| Compound | Case | Functional | Remark | q(E_F = E_VBM), 4H-SiC [e] | q(E_F = E_C), 4H-SiC [e] |
|---|---|---|---|---|---|
| C dangling bond (backed by three Si, a C adatom over a second-layer C) with added H near the interface of SiO2 on the polar faces of 4H-SiC | 0.4 Å deep in amorphous SiO2 measured from interface 1, SiO2 on the (0001) Si face of 4H-SiC | HISS | one site in one model; shallow levels aren't counted; a lower structure may be missing; the defect moves or rebonds away from this site | 2 | 0.00 |
| O vacancy near the Al2O3/4H-SiC(0001) interface | Al2O3/4H-SiC interface #1 (Si-face, (0001)), 3.4 Å on the amorphous Al2O3 side, bonded to 3 Al | r2SCAN meta-GGA | one site in one model; shallow levels aren't counted; includes a wider rearrangement of the stack; a lower structure may be missing | 2 | 0.00 |